compound & space group & case & method & result \\
\hline
KMgCl3 & P4/mbm & Se substituting for Cl (4-fold site), 1 in 24 & vdW-DF-cx & calculated widest gap near the Fermi level 3.173 eV; calculated gap between filled and empty levels 0.178 eV \\
TiAgIn (100) surface & #12 & 14.3 Å thick layer & HSE06 & work function 4.06 eV \\